Compound	System	Theory	Remark	Segregation energy from a substitutional site in bulk W (negative if bound) [eV]
Mg segregated at the Σ5 (310)[001] symmetric tilt grain boundary in bcc W	one solute per 0.79 nm² of GB, occupying the most loosely packed W site	r2SCAN	this method missed its lab check	-0.24